First-principles data

kesterite-type copper magnesium tin sulfide, (112) face
functional: r²SCAN+rVV10
remark: may be polar
surface energy: 0.70 J/m²

GaLi2Mn2Te5 in No. 1, (3-10) face
functional: r²SCAN
surface energy: 0.35 J/m²

La3RhSe2 in P-3m1, (01-11) surface
functional: r²SCAN
surface energy: 0.84 J/m²

CdCs2I6Sr in No. 14, (10-2) face
functional: r²SCAN+rVV10
remark: perhaps lowered by a distortion
surface energy: 0.30 J/m²

wurtzite AlN in P63mc, (10-10) surface
functional: r²SCAN
surface energy: 2.42 J/m²

BaCdO2 in No. 122, (102) face
functional: r²SCAN
surface energy: 0.67 J/m²

Ag12Au17 in No. 217, (110) face
functional: r²SCAN
remark: perhaps lowered by a distortion
surface energy: 0.91 J/m²

B8BeNb4SiV12 in No. 124, (103) face
functional: r²SCAN
surface energy: 3.13 J/m²

Co4LiMo2N8Zn in No. 111, (112) face
functional: r²SCAN
surface energy: 1.28 J/m²

Ba(BF4)2 in Fddd, (100) surface
functional: r²SCAN
surface energy: 0.33 J/m²

Hf2Si in Pnma, (210) surface
functional: r²SCAN
surface energy: 1.86 J/m²

MgTi5Cr6Ge6 in Amm2, (001) surface
functional: r²SCAN
surface energy: 1.90 J/m²